DFT results

formula	case	theory	N 2p weight in the hole orbital created by vertical ionization [%]	O 2p weight in the hole orbital created by vertical ionization [%]	Cl 3p weight in the hole orbital created by vertical ionization [%]	root-mean-square orbital radius r$_{rms}$ of the electron removed by vertical ionization [angstrom]
gaseous MoO2Cl(NH2)	name: amidochlorodioxomolybdenum	ωB97M-V//ωB97X-D3(BJ)	70	13	13	1.8